formula & symmetry & method & remark & Fermi surface area summed over both spins [Å⁻²] & mean Fermi velocity [×10⁵ m/s] & density of states at the Fermi level [states/(eV atom)] \\
\hline
CoYGe$_{2}$ & Cmcm & DFT (PBEsol) & not checked against measurements & 23.1 & 5.68 & 0.451 \\
monoclinic CoGe & - & RPBE & not checked against measurements & 24.6 & 4.25 & 0.566 \\